Simulation summary

Cd₂SnS₂Se (P3m1, no. 156), lattice fixed to that of Pb₂SnS₂Se; DFT-PBEsol; mean distance to the closest neighbouring atom 2.661 angstrom; average of the 6 shortest interatomic distances from the Cd site 2.958 angstrom
Na₂TlPO₄ (I4̄2m, no. 121); MACE-MPA-0 (machine-learned potential) (remark: doubtful: the cell is unstable against strain in DFT); second-order elastic constant C44 9.08 GPa; Poisson's ratio (Voigt–Reuss–Hill average) 0.381; longitudinal wave velocity of the polycrystalline aggregate 3.707 km s⁻¹; transverse elastic wave velocity in the polycrystal 1.626 km s⁻¹; elastic Debye temperature θ_D 220.6 K
KCd₂InSe₄ (I4̄2m, no. 121); DFT (r2SCAN); theoretical E_g 1.07 eV
Ti₃MoIn₂ (P4/mmm, no. 123); PET-MAD-S 1.6 (machine-learned potential); arithmetic mean of the Voigt and Reuss shear moduli 46.40 GPa; E_VRH 121.2 GPa; second-order elastic constant C11 171.1 GPa; second-order elastic constant C12 77.75 GPa; second-order elastic constant C13 78.59 GPa; second-order elastic constant C33 134.0 GPa
MgHf4InC2 (P-6m2); DFT-PBEsol; second-order elastic constant C33 213.3 GPa; second-order elastic constant C44 26.82 GPa; Poisson's ratio (Voigt–Reuss–Hill average) 0.293; longitudinal wave velocity of the polycrystalline aggregate 4.326 km s⁻¹; transverse elastic wave velocity in the polycrystal 2.341 km s⁻¹; elastic Debye temperature θ_D 299.3 K
rock-salt ZrN (Fm3̄m, no. 225), (111) biaxial strain, ε_∥ = -2.4%, ε_⊥ = 0; hybrid DFT (HSE06) (remark: without LO-TO splitting); highest optical phonon frequency at Γ 557 cm^-1
hexagonal Pd₂Ge, +1.8% shear deformation between [0001] and [112̄0]; DFT (LDA); theoretical E_g 0.00 eV
ordered Rb₀.₅Na₀.₅LiTe (P4mm, no. 99); HSE12; theoretical minimum direct energy gap 2.910 eV
Hf₃As₄ (I4̄3d, no. 220); mBEEF; density of electronic states g(E) within roughly 0.4 eV on either side of the Fermi level 0.181 states/eV per atom
ScZrZn₂ (Fm3̄m, no. 225); hybrid DFT (HSE06); theoretical E_g 0.00 eV
ordered CdGeAs₀.₅P₁.₅ (C2, no. 5), uniaxial strain ε = -2% along [100]; optB86b-vdW; theoretical minimum direct energy gap 0.492 eV
half-Heusler ZrIrAs (F4̄3m, no. 216); WC; theoretical minimum direct energy gap 0.363 eV
WRuCoPt (Pmmm), on the lattice of WRuCoNi; DFT (LDA); theoretical E_g 0.00 eV
BeHg₂Zn₂S₅ (R3m, no. 160); PET-MAD-S 1.6 (machine-learned potential); second-order elastic constant C44 22.64 GPa; Poisson's ratio (Voigt–Reuss–Hill average) 0.338; longitudinal wave velocity of the polycrystalline aggregate 4.248 km s⁻¹; transverse elastic wave velocity in the polycrystal 2.102 km s⁻¹; elastic Debye temperature θ_D 255.1 K
TaNi₆Sn (P4/mmm, no. 123), lattice fixed to that of TaPt₆Sn; hybrid DFT (HSE06); theoretical E_g 0.00 eV
Ba₂MgO₃ (Immm, no. 71); DSH; theoretical minimum direct energy gap 4.694 eV
ZrNb₂C₂ (Immm, no. 71); DFT (LDA); formation energy from the elements -0.71 eV/atom
palmierite-type Ba₃Nb₂O₈, (101̄0) biaxial strain, ε_∥ = -3%, ε_⊥ = 0; DFT (r2SCAN); energy relative to the unstrained structure 21.92 meV/atom; avg. in-plane stress (+ = tension) -7.265 GPa
Ti3HfCu2 (P4/mmm); PET-OMat-S (machine-learned potential); arithmetic mean of the Voigt and Reuss shear moduli 43.36 GPa; E_VRH 115.4 GPa; second-order elastic constant C11 156.1 GPa; second-order elastic constant C12 80.30 GPa; second-order elastic constant C13 102.9 GPa; second-order elastic constant C33 134.5 GPa
CsCl-type RuSi, uniaxial strain ε = -3.6% along [111]; PET-OMAD-S (machine-learned potential); cell volume per atom 12.2 Å³ per atom
Ba₂SrAs₂ (P3̄m1, no. 164), (0001) biaxial strain, ε_∥ = +1.5%, ε_⊥ = 0; hybrid DFT (HSE06); theoretical minimum direct energy gap 1.053 eV; energy relative to the unstrained structure 4.143 meV/atom; avg. in-plane stress (+ = tension) 1.173 GPa
Ge₄C (R3m, no. 160), (0001) biaxial strain, ε = +3%; DFT (r2SCAN); lattice parameter along the a axis 3.832 angstrom; unit-cell parameter c 45.63 angstrom; volumetric mass density 5.193 g/cm^3; mean distance to the closest neighbouring atom 2.210 angstrom; smallest first-neighbour distance of germanium 1.985 angstrom; longest Ge bond length in the first coordination shell 2.454 angstrom
Pt7Cu (Fm-3m); EAM (force field); minimum optical phonon frequency ω_min at the Γ point (imaginary modes negative) 71.13 cm^-1
Ni2NbPO7 (Cm); DFT-PBEsol (remark: not the ground state); K_0 127 GPa
Sc6S2Se2Te5 (C2/m); r²SCAN+D3(BJ); cell volume per atom 27.1 Å³ per atom
Rb₂SrCdCl₆ (Fm3̄m, no. 225), lattice fixed to that of Cs₂SrCdCl₆; optB88-vdW; theoretical E_g 3.95 eV
ordered FrMnBr₂.₅Cl₀.₅ (Amm2, no. 38); DFT-PBEsol (remark: not the ground state; doubtful); hole effective mass m_h* harmonically averaged over directions 2.145 m₀
hcp Ca; PET-OMAD-S (machine-learned potential); arithmetic mean of the Voigt and Reuss shear moduli 7.96 GPa; E_VRH 20.78 GPa; second-order elastic constant C11 28.63 GPa; second-order elastic constant C12 16.16 GPa; second-order elastic constant C13 8.46 GPa; second-order elastic constant C33 37.51 GPa [lab value: Ca (fcc, Fm-3m): shear modulus 7.5 GPa, Young's modulus 20 GPa]
SnSi9 (I-4); GFN1-xTB (tight binding); cell volume per atom 22.7 Å³ per atom
BaRh3Sn2 (P6/mmm); PBEsol+DMFT; largest long-lived d-shell local moment in the paramagnetic state 0.040 μB; largest instantaneous d-shell magnetic moment 1.099 μB; quasiparticle mass enhancement 1.103
Li₂In (I4/mmm, no. 139); DFT (r2SCAN); formation energy from the elements -0.32 eV/atom
ordered MgSe₀.₇₅Te₀.₂₅ (Cm, no. 8), +1% [010] uniaxial strain, lateral dimensions fixed; DFT-PBEsol; minimum optical phonon frequency ω_min at the Γ point (imaginary modes negative) 46.32 cm^-1; mean clamped-ion dielectric constant 5.007; mean long-wavelength refractive index 2.238